Computed values

MgCdSe2 (P-4m2), (001) surface / r2SCAN+rVV10 / surface energy: 0.63 J/m²
ordered IrGe0.5Si0.5 (#14) / DFT-r2SCAN / computed band gap: 0.00 eV
Cr2Mn7Si2B9 (#63) / DFT-r2SCAN / volume: 8.8 Å³ per atom
ordered ScTe0.5S0.5 (#160) / r2SCAN+rVV10 / computed band gap: 0.00 eV
niobium tribromide (#59) / r2SCAN+rVV10 / magnetic moment: 0.00 μB per atom
LiMnCrO4 (110) surface (#91), slab: large / the study of adsorption in HSE06+D4 (starting from r2SCAN's structures) / adsorption energy of OH by HSE06+D4: 0.74 eV
Lu2Nb3N (#129), point defect He_i / DFT-r2SCAN / binding energy of one added He atom: -1.98 eV / volume that one added He atom takes up: 4.9 Å³ / change of the cell's net moment with one He atom added: -2.32 μB
Al16O23 (#1) / derived from HSE06, and from the study of self-trapping (r2SCAN+rVV10, with the carrier's self-interaction removed) / computed band gap less the depth of the self-trapped hole's level: 1.65 eV
In6AlAs7 (14-50) surface (#146) / r2SCAN+rVV10 / surface energy: 0.73 J/m²
Nb3Si5As (11-1) surface (#5) / r2SCAN+rVV10 / surface energy: 2.05 J/m²
8H-silicon carbide / DFT-r2SCAN / hole mass in the heaviest direction: 1.49 mₑ; vs experiment: SiC (α, hexagonal, P63mc): hole mass 1 m_e
ZrMoN2 (#194) / DFT-r2SCAN / density: 8.20 g/cm³ / energy above competing phases: 343 meV/atom / cohesive energy: 6.16 eV/atom / states at Fermi level: 0.26 per eV per atom
RuTeS (#14) / DD-r2SCANH with spin-orbit coupling / excess of the least direct gap over the band gap by DD-r2SCANH: 0.30 eV
Li7Ag32AuF40 (P4) / DFT-r2SCAN (remark: the magnetic order is undecided) / largest atomic moment: 0.52 μB / magnetisation: 0.01 T / size of the spin polarisation at Fermi level: 7 % / lead of parallel spins over the best other order: 0.0 meV per magnetic atom
SrNdGaO4 (#39), start: r²SCAN / GW (G0W0@r2SCAN) (remark: 4f levels left out) / computed band gap: 5.84 eV
orthorhombic germanium monosulfide / the study of doping limits (r2SCAN+rVV10, against HSE06's band edges) / p-type doping limit above the valence-band top: -0.28 eV / n-type doping limit below the conduction-band bottom: 0.64 eV